Calculated properties

Within HSE06, GaAgSO (I2$_{1}$2$_{1}$2$_{1}$, No. 24) is found to have a ΔE$_{mix}$ vs. I$\bar{4}$2d AgGaS$_{2}$ and I$\bar{4}$2d AgGaO$_{2}$ of 20.12 meV atom⁻¹. Ag2Ga2S3O (C2) was studied in GGA-PBEsol, where its ΔE$_{mix}$ vs. I$\bar{4}$2d AgGaS$_{2}$ and I$\bar{4}$2d AgGaO$_{2}$ equals 26.88 meV atom⁻¹.